Simulation summary

Task: estimate the scalar-relativistic Hartree-Fock result for the isolated neutral Ar–K diatomic system (lowest state found, E(AB) − E(A) − E(B)) (remark: not checked against measurements).
Answer: interaction energy (0.45 Å apart) 1078.0 eV, interaction energy (0.5 Å apart) 819.0 eV, interaction energy (0.6 Å apart) 507.3 eV, interaction energy (0.7 Å apart) 336.6 eV, interaction energy (0.8 Å apart) 224.5 eV and interaction energy (0.9 Å apart) 148.0 eV

Task: estimate the B2GP-PLYP-D3(BJ)//ωB97X-D3(BJ) result for the gas-phase dissociation PdOBr → PdBr + O (remark: not checked against measurements).
Answer: bond dissociation energy at 0 K 2.30 eV

Task: estimate the rev-vdW-DF2 result for the reaction cyclo[CH(Si)CHCHCHCH]* → (Cp)* + Si* on Ni-terminated δ-Ni2Si(100) (axes b < a < c).
Answer: Si-C distance in the transition state (breaking bond) 2.94 Å, magnitude of the transition state's imaginary frequency (rigid slab) 39 cm-1, net Bader charge on the adsorbate in the transition state -0.02 e and zero-point correction to the forward barrier -0.04 eV

Q: What does ωB97X-D3(BJ) give for gaseous CF2⁻ (doublet, anion of: difluorocarbene)?
A: The C-F distance (center to ligand) is 1.437 Å and the F-C-F angle is 100 degrees.

Task: estimate the r2SCAN-D4//ωB97X-D3(BJ) result for the pre-reaction complex for the gas-phase reaction Mo(CO)₅ + HOSiH₂OSiH₂OH → MoH(OSiH₂OSiH₂OH)(CO)₅ (singlet; second reactant: a molecular model of a pair of neighbouring silanols; surface modeled: silica) (remark: not checked against measurements).
Answer: enthalpy at 298 K relative to the separated reactants -94.4 kJ/mol

Task: estimate the rev-vdW-DF2//r2SCAN+rVV10 result for the reaction HBr(g) → Br(surface) + 1/2 H2(g) on Br adsorbed on clean Mo(110), coverage 1.2 nm⁻² (simulation cell with a 0.84 nm² cross-section parallel to the surface) (remark: r2SCAN+rVV10 missed its lab check).
Answer: mean reaction energy (from zero up to this coverage) -2.38 eV

Q: What does r2SCAN with semicore states give for an In atom (bonded to 6 O at 2.05 to 2.24 Å) in amorphous In-Ga oxide (In:Ga = 1:2) (defect-free, quenched sample 2) (remark: such values missed their lab check, which had only other elements; a learned potential made the glass; the sign means little, as η is near 1)?
A: The quadrupole coupling C_Q of ¹¹⁵In is 196 MHz.

Q: What does rev-vdW-DF2 give for the reaction CNH2* → NH2* + C* on Co/Si-terminated CoSi(100) (remark: this method missed its lab check)?
A: The activation barrier from the adsorbed reactant is 1.36 eV.

Task: estimate the r2SCAN+rVV10 result for rock salt Al0.67Sc0.33N with In on 2.08% of the cation sites (stress-free, one quasi-random Al31Sc16InN48 cell).
Answer: mean Bader charge of Al 2.52 e, mean Bader charge of Sc 1.90 e, mean Bader charge of In 1.68 e and mean Bader charge of N -2.30 e

Q: What does transition-state theory on PBE0-D3(BJ) on r2SCAN+rVV10 geometries give for one H2O molecule in hydrogenated amorphous Si network (H₁₂Si₁₀₈) in which 10% of the atoms are H (remark: not checked against measurements; a learned potential made the glass; for the intact gas, which may also react with the glass; uncertain by an order of magnitude or more; a real film may be far more permeable; in some cells the gas is partly an ion, which semilocal DFT favours, or a lower path may be missing, or what the saddle joins is unconfirmed, or one of the path's saddles is unconfirmed, so the barrier may be too low)?
A: The log10 of the permeability in mol/(m s Pa) (dilute gas, 200 °C, median over 5 cells) is -42.8 and the log10 of the permeability in mol/(m s Pa) (dilute gas, 400 °C, median over 5 cells) is -34.8.

Q: What does r2SCAN+rVV10//rev-vdW-DF2 give for the elementary step RuF₅* + Al* → RuF₄* + AlF* on Ru(0001) (remark: this method puts whole depositions too far uphill)?
A: The reaction energy (each species adsorbed separately) is -2.01 eV.

Task: estimate the DFT (PBEsol) result for the (314̄0) 180° domain wall in wurtzite MgS (kinked IDB*, kink spacing 3½ cells, migrating by kink motion) (remark: not checked against measurements).
Answer: wall energy 90 mJ/m², barrier for the whole wall to move one step 45.4 mJ/m² and change in polarization across the wall 108.2 μC/cm²

Task: estimate the ωB97M-V//r2SCAN+rVV10 result for the reaction [C4H10O3P]* + Ru(tmm)(CO)3 → [C4H10O3P]Ru(tmm)(CO)2* + CO (Ru(tmm)(CO)3 = tricarbonyl(trimethylenemethane)ruthenium) at a full inhibitor layer of butylphosphonic acid (bound by BuPO3H2 + OH* → PC4H10O3* + H2O; 5.4 per nm²) on amorphous Al₂O₃ film surface with an areal OH density of 7.2/nm² (cell footprint 1.11 nm²) (remark: not checked against measurements; from a constrained structure, not a true saddle; one patch of a glass that a learned potential made; the reference layer relaxed to a lower form; the slab has a lower form).
Answer: transition-state energy (relative to the separated reactants) 2.94 eV and activation barrier (from the adsorbed state) 3.56 eV

Q: What does HSE06-D3(BJ)//r2SCAN+rVV10 give for the reaction Sn (adatom) + Ge (top layer) → Sn (top layer) + Ge (adatom) (incorporation of an adatom) on clean Ge-terminated Si(001)-(2×1) (cell cross-section 2.36 nm² parallel to the surface) (remark: not checked against measurements)?
A: The incorporation energy (negative if favourable) is 0.19 eV.

Q: What does scalar-relativistic CCSD(T) give for the isolated neutral O–Sr diatomic system (lowest electronic state found, classical scattering, repulsive part of the potential, vs. center-of-mass energy) (remark: not checked against measurements)?
A: The momentum-transfer cross section (at 100 eV) is 2.63 Å², the momentum-transfer cross section (at 300 eV) is 1.60 Å², the momentum-transfer cross section (at 1000 eV) is 0.770 Å² and the momentum-transfer cross section (at 3000 eV) is 0.342 Å².

Q: What does HSE06 ΔSCF on r2SCAN geometries give for an In atom (with a share of the trapped electrons; neighbours O at 2.12, 2.15 and 2.23 Å; nearest metal Ga at 2.72 Å; 3.9 Å from the defect) at an O vacancy holding one H (charge -1; as H on metal; the missing O was bonded to 2 In and 1 Ga; nearest metals Ga at 1.8 Å, In at 2.2 Å, In at 2.5 Å, Ga at 3.2 Å and In at 3.5 Å) in low-density amorphous InGaZnO₄ (5.24 g/cm³) (remark: not checked against measurements; a learned potential made the glass; metals trap two of the electrons, and in HSE06 such forms are almost never as stable as charge +1; includes a lasting rearrangement of the glass; without the cell's charged background, about 0.2 eV higher per unit of positive charge)?
A: The core-level In 3d binding-energy shift (relative to its element's mean in the defect-free film) is -0.38 eV.

Q: What does r2SCAN+rVV10 give for Pca2_1 Hf₀.₅Zr₀.₅O₂:W with 12.5% W and 6.25% charge-compensating vacancies, both on the cation sublattice (stress-free, one Zr₁₄Hf₁₂W₄O₆₄ SQS, homogeneous ferroelectric reversal, oxygen shifting across the cation planes via the Pbcm phase) (remark: the polar phase is strongly distorted)?
A: The mean travel of the anions relative to the cations is 0.870 Å and the effective charge of an anion over its travel is -2.06 e.

Q: What does ωB97M-V/SMD//B3LYP-D4 give for the aqueous cleavage of the Si-Si bond of SiH(OSiH3)2-SiH3 (a cluster model of silicon's native oxide) by OH⁻ (3 further explicit waters, etchant at 1 mol/L, associative path) (remark: this method missed its lab check; rough, as its top isn't a saddle)?
A: The Gibbs energy barrier at 25 °C (largest rise from the reactants or any minimum reached first) is 41.5 kJ/mol and the log10 of the Eyring rate per bond in s⁻¹ (25 °C, 1 mol/L of etchant) is 5.5.

Task: estimate the harmonic transition-state theory on optB88-vdW//rev-vdW-DF2 result for the reaction AlH(CH3)2Br* → Al(CH3)2Br* + H* on Al-terminated γ-TiAl(110) (remark: the same calculation in rev-vdW-DF2 missed its lab check on barriers; a bond is so stretched that an adsorbate may be little more than its pieces; the saddle has no imaginary mode on a rigid slab).
Answer: log10 of the forward rate constant in s⁻¹ (200 °C) 12.2, log10 of the forward rate constant in s⁻¹ (300 °C) 12.2 and log10 of the forward rate constant in s⁻¹ (400 °C) 12.2

Q: What does LDA on r2SCAN+rVV10 geometries give for a free-standing (211) film of 5 cation layers cut from antipolar orthorhombic (Pbca) ZrO2 (indexed on a 10.1 × 5.3 × 5.1 Å cell, with 4 H2O taken up on each face per 91 Å² cell) (remark: the same calculation in r2SCAN+rVV10 missed its lab check)?
A: The surface energy (mean of both faces, relative to the crystal and free H2O at 0 K) is 0.20 J/m² and the energy change from the bare film (per H2O taken up, negative if favorable) is -1.750 eV.

Q: What does r2SCAN+rVV10 give for tetragonal (P42/nmc) HfO2 with Al on 12.5% of the cation sites and compensating vacancies on 3.12% of the O sites, with the dopants clustered on neighbouring sites (unstrained Hf₂₈Al₄O₆₂ supercell) (remark: not checked against measurements; the tetragonal cell is distorted, and is tetragonal only on average)?
A: The shortest edge of the pseudocubic cell is 5.014 Å, the middle edge of the pseudocubic cell is 5.036 Å and the longest edge of the pseudocubic cell is 5.192 Å.

Task: estimate the LAK result for an oxygen vacancy in a stack of a-HfO₂ between two TaN(001) electrodes (in the a-HfO₂ dielectric, 5.7 Å from the terminating plane of the electrode at interface 2, first shell of 4 Hf, density per area 8.0×10¹³ cm⁻²) (remark: one site in one model).
Answer: charge state at the electrode's Fermi level 0.00 e and number of Bader electrons that the electrode gains from the defect -0.01

Task: estimate the r2SCAN+rVV10 result for NH2 adsorbed on chlorinated monoclinic HfO2(-111), with 2.3 terminal Cl and 6.9 bridging Cl per nm² (coverage 0.76 per nm², intact).
Answer: deformation energy of the surface 0.58 eV, deformation energy of the adsorbate 0.05 eV, interaction energy of the deformed adsorbate and surface -1.46 eV, nonlocal dispersion term of the adsorption energy -0.16 eV, zero-point energy change on adsorption 0.17 eV and highest harmonic wavenumber of the adsorbate 3532 cm-1

Task: estimate the DFT (r2SCAN) result for interfacial Pt at coincident Mo(001)/TiN(001) (solute on the most open Mo site, one per 0.79 nm², 8:9 cell match, 45° rotation, TiN strain -0.7% and -0.7%) (remark: not checked against measurements; an idealized interface, with no sites tried inside the TiN).
Answer: segregation energy from a substitutional site in bulk Mo (negative if bound) -0.14 eV

Task: estimate the B3LYP-D4/C-PCM result for the first intermediate in the aqueous cleavage of the B-O bond of B(OH)2-OB(OH)2 (a cluster model of B2O3) by acid hydrolysis with H3O⁺ (3 further explicit waters, etchant at 1 mol/L, associative path; at this point: adduct).
Answer: B-O distance (bond to the leaving group) 1.434 Å

Q: What does r2SCAN+rVV10 give for Y/Mo co-substituted ZrO₂ (monoclinic, P21/c) with cation fractions of 12.5% and 6.25%, respectively (fully relaxed Zr₂₆Y₄Mo₂O₆₄ supercell, one special quasi-random structure)?
A: The mean Born effective charge of Y is 4.02 e, the mean Born effective charge of Zr is 5.34 e, the mean Born effective charge of Mo is 6.42 e and the mean Born effective charge of O is -2.62 e.

Task: estimate the transition-state theory with Eckart tunneling on ωB97M-V//ωB97X-D3(BJ) result for the gas-phase reaction Hf(CH3O)3Cp + SiH(NH2)3 → HfH(CH3O)3 + Si(NH2)3(cyclo[CHCHCHCHCH]) (second reactant: a molecular model of a hydride on nitride; surface modeled: silicon nitride) (remark: not checked against measurements; another of the model's groups binds in the highest saddle, which may lie too low).
Answer: log10 of the rate constant in cm³ molecule⁻¹ s⁻¹ (100 °C, high-pressure limit) -31.0, log10 of the rate constant in cm³ molecule⁻¹ s⁻¹ (200 °C, high-pressure limit) -28.0, log10 of the rate constant in cm³ molecule⁻¹ s⁻¹ (300 °C, high-pressure limit) -26.0 and log10 of the rate constant in cm³ molecule⁻¹ s⁻¹ (400 °C, high-pressure limit) -24.6

Task: estimate the ωB97M-V//ωB97X-D3(BJ) result for gaseous RhCp(CO)(SMe2) (name: carbonyl(cyclopentadienyl)(dimethyl sulfide)rhodium).
Answer: C 2p share of the orbital emptied by vertical ionization 50 %, Rh 4d share of the orbital emptied by vertical ionization 40 %, O 2p share of the orbital emptied by vertical ionization 5 % and root-mean-square radius of the orbital emptied by vertical ionization 2.0 Å

Q: What does transition-state theory on r2SCAN+rVV10 give for bis(ethylcyclopentadienyl)ruthenium adsorbed on a full inhibitor layer of acetic acid (bound by AcOH + OH* → C2H3O2* + H2O; 5.7 per nm²), less one molecule per cell, on wz-CoO(0001) with 5.7 bridging OH nm⁻², as a model of the native oxide on cobalt (cell footprint 1.40 nm²) (remark: not checked against measurements; with estimated vibrations)?
A: The Arrhenius activation energy of molecular desorption (250 °C) is 0.73 eV, the log10 of the prefactor of molecular desorption in s⁻¹ (250 °C) is 18.2, the log10 of the rate constant of molecular desorption in s⁻¹ (150 °C) is 9.5, the log10 of the rate constant of molecular desorption in s⁻¹ (250 °C) is 11.2 and the log10 of the rate constant of molecular desorption in s⁻¹ (350 °C) is 12.3.

Task: estimate the LAK ΔSCF on r2SCAN geometries result for an O atom (neighbours Ga at 1.83 Å (which has 4 O), Ga at 1.92 Å (4 O), Zn at 2.02 Å (4 O), Zn at 2.03 Å (4 O); 2.63 Å from the defect) at an O vacancy holding two H (charge 0; as two H on metals; the missing O was bonded to 2 Ga and 1 Zn; nearest metals Ga at 1.9 Å, Zn at 1.9 Å, Ga at 2.2 Å, Ga at 2.8 Å and In at 3.6 Å) in amorphous oxide with a metal composition of In:Ga:Zn = 2:1:1 (remark: not checked against measurements; a learned potential made the glass; includes a lasting rearrangement of the glass).
Answer: core-level O 1s binding-energy shift (relative to its element's mean in the defect-free film) 0.13 eV

Q: What does ωB97M-V//ωB97X-D3(BJ) give for gaseous Sc(OH)3 (name: trihydroxoscandium) (remark: not checked against measurements)?
A: The vertical ionization energy is 10.77 eV, the adiabatic ionization energy is 10.09 eV, the adiabatic electron affinity is 0.13 eV and the anion vertical detachment energy is 0.44 eV.

Task: estimate the r2SCAN+rVV10 result for NH3 adsorbed on Si0.5Ge0.5(100)-(2×1), with one Cl on each dimer atom (coverage 0.82 per nm², intact) (remark: one random arrangement of the alloy).
Answer: net Bader charge on the adsorbate 0.00 e and vacuum level shift on adsorption -0.33 eV